Simulation summary

1. MnSnCl$_6$ (R3, rhombohedral), (0001) biaxial strain, ε = +3%: BLYP net moment 0.6 μB per atom
2. Mn$_2$As (P4/nmm, tetragonal): GGA-PBE net moment 0.0 μB per atom